First-principles data

PBEsol run on Ti3Pt5 (space group P4/mmm) finished: energy of formation = -0.9 eV per atom